First-principles data

beta-Si₃N₄ [P6₃/m, No. 176], Ag interstitial, charge -1, atom: Ag with 5 Si at 2.51 to 3.08 Å and 9 N at 2.52 to 2.97 Å, part of the defect by PBEsol ΔSCF on r2SCAN geometries (remark: such values missed their lab check, which had only other elements) => Ag 3d core-level binding energy shift relative to substitutional Ag on the Si site in charge state -3 2.22 eV
wurtzite ZnO [P63mc], Ag on Zn's site next to S on O's site, charge -1, atom: Ag with 3 O at 2.27 to 2.29 Å, 1 S at 2.45 Å and 2 Zn at 2.86 to 2.87 Å, part of the defect by HSE06 ΔSCF on r2SCAN geometries (remark: such values missed their lab check, which had only other elements) => Ag 3d core-level binding energy shift relative to substitutional Ag on the Zn site in charge state -1 0.34 eV